compound	space group	system	theory	remark	heat of formation [eV per atom]
NaSr2CBr	P4mm	-	PBE	-	-0.23
A15 Cr3Pt	-	Pm-3n starting configuration	vdW-DF-C09	doubtful: it includes the strain energy of another functional's geometry	0.00